First-principles data

We ran DFT-PBEsol on C at the (10-13)[1-210] symmetric tilt grain boundary in hcp Ru (one solute atom per 0.67 nm²) (remark: the same calculation in r2SCAN missed its lab check) and found that its segregation energy from an interstitial site in bulk Ru (negative if bound) (most stable site) is -1.43 eV.
When carbon at the coincidence-lattice interface of ruthenium (0001) with the nitrogen-terminated (111) face of TiN (solute on an Ru site 1.7 Å from the interface, one per 1.01 nm², 16:13 cell match, 13.9° rotation, TiN strain 0.3% and 0.3%) is calculated with DFT-r2SCAN (remark: not checked against measurements; an idealized interface, with no sites tried inside the TiN; the solute relaxes over 1 Å off that site), the segregation energy from an interstitial site in bulk Ru (negative if bound) is -0.25 eV.